Computed values

- InGaZnO4 in a low-density amorphous state at 4.75 g/cm³, O atom (bonded to 1 Ga and 2 Zn at 1.82 to 1.98 Å), quenched sample no. 3, free of defects: LAK on r2SCAN geometries (remark: such values missed their lab check; a learned potential made the glass; the sign means little, as η is near 1) oxygen-17 quadrupolar coupling C_Q -3.43 MHz